DFT results

- Ir<sub>6</sub>Hf<sub>2</sub>B [Fm-3m, #225]: isotropic Eliashberg theory in PBEsol superconducting temperature by isotropic Eliashberg theory 0.0 K
- Ga4Al2O9 [P-3c1]: r2SCAN lattice thermal conductivity along a at 300 K by the Boltzmann equation in r2SCAN 11.34 W/(m K), lattice thermal conductivity along b at 300 K by the Boltzmann equation in r2SCAN 11.34 W/(m K), lattice thermal conductivity along c at 300 K by the Boltzmann equation in r2SCAN 14.92 W/(m K), free path beyond which half of the heat is carried at 300 K by the Boltzmann equation in r2SCAN 89.4 nm, mean lattice thermal conductivity with one isotope of each element at 300 K by the Boltzmann equation in r2SCAN 12.68 W/(m K), share of the heat-carrying phonons' scattering that is by four-phonon collisions at 300 K by the Boltzmann equation in r2SCAN 4.5 %
- BaBiSe3 [P212121]: r2SCAN lattice thermal conductivity along a at 300 K by the Boltzmann equation in r2SCAN 0.52 W/(m K), lattice thermal conductivity along b at 300 K by the Boltzmann equation in r2SCAN 0.37 W/(m K), lattice thermal conductivity along c at 300 K by the Boltzmann equation in r2SCAN 0.49 W/(m K), free path beyond which half of the heat is carried at 300 K by the Boltzmann equation in r2SCAN 15.6 nm, mean lattice thermal conductivity with one isotope of each element at 300 K by the Boltzmann equation in r2SCAN 0.46 W/(m K), share of the heat-carrying phonons' scattering that is by four-phonon collisions at 300 K by the Boltzmann equation in r2SCAN 12.2 %
- R-phase BFO: r²SCAN+U+rVV10 calculated least direct gap 2.66 eV, calculated band gap with spin-orbit coupling 2.46 eV